formula	theory	remark	result
vertical PtSeS/PtTeS heterostructure of monolayers	r2SCAN+rVV10 with HSE06 band edges	-	ΔE_c (PtSeS relative to PtTeS) 0.595 eV
vertical MoSTe/MoTeS heterostructure of monolayers	r2SCAN+rVV10 with HSE06 band edges	unreliable, as it has next to no gap	ΔE_c (MoSTe relative to MoTeS) 1.13 eV
ZrS2 on MgAl2S4	r2SCAN+rVV10 with HSE06 band edges	-	ΔE_c (ZrS2 relative to MgAl2S4) -2.08 eV
vertical SnS2/GaS heterostructure of monolayers	r2SCAN+rVV10 with HSE06 band edges	-	ΔE_c (SnS2 relative to GaS) -1.41 eV
vertical In2Se3-tet/ZrSSe heterostructure of monolayers	r2SCAN+rVV10 with HSE06 band edges	-	ΔE_c (In2Se3-tet relative to ZrSSe) 0.900 eV
vertical WSe2/ZrSe2 heterostructure of monolayers	r2SCAN+rVV10 with HSE06 band edges	-	ΔE_c (WSe2 relative to ZrSe2) 1.35 eV
vertical ZrS2/HfSeS heterostructure of monolayers	r2SCAN+rVV10 with HSE06 band edges	-	ΔE_c (ZrS2 relative to HfSeS) -0.276 eV
Bi2Se3 on HfS2	r2SCAN+rVV10 with HSE06 band edges	-	ΔE_c (Bi2Se3 relative to HfS2) -0.561 eV